{"compound": "CuO", "space_group": "P42/mmc", "system": "(101) surface, 5.1 Å film", "method": "PW91", "surface energy γ [J/m2]": 0.71}
{"compound": "tetragonal PbSnTe₂ (lead tin telluride)", "space_group": "P4/mmm, no. 123", "system": "(110) slab, 9.7-Å-thick slab", "method": "DFT-PBE", "mean distance to the closest neighbouring atom [Å]": 3.175, "film thickness t from the outermost nuclear positions [Å]": 6.525, "smallest interatomic separation [Å]": 3.093}
{"compound": "tetragonal TiMoN (titanium molybdenum nitride)", "space_group": "I4₁md, no. 109", "system": "(110) slab, 4.4-Å-thick slab", "method": "DFT-PBE", "density of states N(E) averaged over approximately EF ± 0.2 eV [states/eV per atom]": 1.018}
{"compound": "tetragonal Ti₅Se₄ (titanium selenide)", "space_group": "I4/m, no. 87", "system": "neutral interstitial C, 27 atoms/cell", "method": "DFT-PBE", "density of states N(E) averaged over approximately EF ± 0.4 eV [states/eV per atom]": 0.688}
{"compound": "wurtzite CdSe", "space_group": "P63mc", "method": "PET-OMAD-S (machine-learned potential)", "bulk elastic modulus [GPa]": 51, "experimental value": "bulk modulus = 55 GPa"}
{"compound": "Ti2AlN", "space_group": "P63/mmc", "method": "DFT-PBE", "density of states N(E) averaged over approximately EF ± 0.4 eV [states/eV per atom]": 0.443}
{"compound": "GeSi2N4", "space_group": "P21/m", "method": "HSE06@PBE", "computed electronic band gap [eV]": 5.21}
{"compound": "NbZrCN", "space_group": "P4/mmm", "system": "(110) surface, 4.5 Å film", "method": "DFT (LDA)", "density of states N(E) averaged over approximately EF ± 0.2 eV [states/eV per atom]": 0.446}
{"compound": "Li", "space_group": "Fm-3m", "system": "(110) surface, 9.2 Å film", "method": "DFT-PBE", "electron work function [eV]": 2.41, "experimental value": "Li (Im-3m): work function = 2.93 eV (polycrystal, field emission)"}
{"compound": "Ag-Cu-Al compound AgCuAl₂", "system": "slab cut parallel to the (110) plane, ca. 8 Å thick", "method": "DFT-PBE", "density of states N(E) averaged over approximately EF ± 0.2 eV [states/eV per atom]": 0.356}
{"compound": "orthorhombic Ga₂AlAs₃ (gallium aluminum arsenide)", "space_group": "Imm2, no. 44", "system": "(010) slab, 6.1-Å-thick slab", "method": "DFT (LDA)", "electron affinity χ [eV]": 5.14}
{"compound": "tetragonal Ir-Cu compound IrCu(110) surface", "space_group": "P4/mmm, no. 123", "system": "15.0-Å-thick slab", "method": "DFT-r2SCAN", "density of states N(E) averaged over approximately EF ± 0.2 eV [states/eV per atom]": 1.515}
{"compound": "C54 TiSi2", "space_group": "Fddd", "system": "(010) surface, 10.2 Å film", "method": "DFT (LDA)", "electron work function [eV]": 4.83, "experimental value": "TiSi2 (Fddd): work function = 3.95 eV"}
{"compound": "orthorhombic PdSeS(100) surface", "space_group": "Pca2₁, no. 29", "system": "8.5-Å-thick slab", "method": "DFT-PBEsol", "electron affinity χ [eV]": 5.07}
{"compound": "trigonal HfSSe", "space_group": "P3m1, no. 156", "system": "ultrathin sheet, 1-layer slab", "method": "DFT-r2SCAN", "remark": "doubtful", "ionization energy [eV]": 6.01}
{"compound": "tetragonal HfZr₂CN₂(110) surface", "space_group": "I4mm, no. 107", "system": "9.2-Å-thick slab", "method": "DFT (LDA)", "electron work function [eV]": 2.71}